Computed values

interfacial Ta at coincident Rh(111)/w-AlN(000-1) (N-terminated), area per solute 0.75 nm², supercell with 4:3 surface cells, rotation angle 30°, in-plane strains in AlN of -0.1% and -0.1%
functional: DFT-PBEsol
remark: the same calculation in r2SCAN missed its lab check; an idealized interface, with no sites tried inside the AlN
ΔW_sep per solute atom (Rice-Wang), solute on the Rh fracture surface, negative for embrittlement: 0.48 eV

Ti_Ru at the Σ5 (210)[001] STGB of CsCl-type RuAl, one impurity atom per 1.19 nm²
functional: DFT-r2SCAN
remark: not checked against measurements; the host has moments that may be an artifact
solute-induced change in the work of separation per solute atom in the Rice-Wang model, lowest-energy site on either fracture surface (negative = embrittling): -0.42 eV
solute-induced change in work of separation, with the solute at its most stable site on either fracture surface: -0.06 J/m²
surface segregation energy from a substitutional site in bulk RuAl, solute at its most stable site on either fracture surface (negative if bound): -2.34 eV

substitutional Ti on the Co site at the coincidence-site interface of Si-terminated CoSi2(111) and Si-terminated 3C-SiC(111), area per solute 1.10 nm², supercell with 9:13 surface cells, rotation angle 13.9°, in-plane strains in SiC of 1.5% and 1.5%
functional: RPBE
remark: the same calculation in r2SCAN missed its lab check; an idealized interface, with no sites tried inside the SiC; may depend strongly on the coverage
Rice-Wang change in work of separation per solute atom, solute on the CoSi2 fracture surface (negative if embrittling): 0.04 eV

W substituting for Co at the coincidence interface of Si-terminated CoSi2(111) with β-Si3N4(0001), one solute atom per 0.49 nm², matched at 4:1 surface cells, rotated by 0°, Si3N4 strained by -1.2% and -1.2%
functional: DFT-r2SCAN
remark: this method missed its lab check; an idealized interface, with no sites tried inside the Si3N4; depends on the coverage, as the cell is narrow; the fracture surfaces are metastable
Rice-Wang change in work of separation per solute atom, solute on the CoSi2 fracture surface (negative if embrittling): 0.26 eV
change in Griffith work of interfacial separation due to the solute, per unit area, solute on the CoSi2 free surface after cleavage: 0.09 J/m²